Computed values

an unsaturated Si bond (backing atoms Ge, Ge, Si) in the vicinity of the boundary between HfO₂/SiO₂ and Si₀.₇₅Ge₀.₂₅(001) constrained to the Si in-plane lattice parameter (0.6 Å into the Si0.75Ge0.25 from interface 4, the lower (001) face of Si0.75Ge0.25 against SiO2, total charge 0, reaction: Si• + H2 → Si-H + H) was studied in HSE06 + transition-state theory with a kT/h prefactor (remark: one path at one site in one model; the released atom ends up bonded, not free; an end point may not be fully relaxed; more than one step, with one saddle converged; this method missed its lab check), where its log10(k_f/s⁻¹) with zero-point energy correction at 125 °C equals 1.8 and its log10(k_f/s⁻¹) with zero-point energy correction at 400 °C equals 6.6. the surface reaction Hacac(ads) → acac(ads) + H(ads) on Mo(321) (Hacac: acetylacetone (enol), acac: acetylacetonate) was studied in harmonic transition-state theory on optB88-vdW//rev-vdW-DF2 (remark: the same calculation in rev-vdW-DF2 missed its lab check on barriers), where its log10 of the forward rate constant in s⁻¹ at 200 °C equals 8.9, its log10 of the forward rate constant in s⁻¹ at 300 °C equals 9.6, its log10 of the forward rate constant in s⁻¹ at 400 °C equals 10.1, its log10 of the site-normalized backward rate constant in s⁻¹ at unit coverages, 300 °C equals -1.9 and its log10 γ at 300 °C, γ = reaction probability per gas-surface collision equals 0.0.